Simulation summary

Calculations on TaCl5 adsorbed on amorphous SiO2 with 4.1 OH per nm² (coverage 0.69 per nm², intact) with ωB97M-V//r2SCAN+rVV10 (remark: the same calculation in r2SCAN+rVV10 missed its lab check; one small patch, and a learned potential made the glass; the surface is metastable, as it has a lower form) yield an adsorption energy (negative if bound) of -1.25 eV.